HSE06 on r2SCAN geometries gives a Ga atom (bonded to 5 O; 3.55 Å from the defect) at an O vacancy holding two H (charge +2; as one H on metal and a hydroxyl; the missing O was bonded to 1 In, 1 Ga and 2 Zn; nearest metals Ga at 1.8 Å, In at 2.1 Å, Zn at 2.4 Å, Zn at 2.5 Å and In at 3.5 Å) in amorphous InGaZnO$_4$ quenched at 270 K/ps (remark: such values missed their lab check; a learned potential made the glass) a quadrupole coupling C_Q of ⁷¹Ga of 11.0 MHz.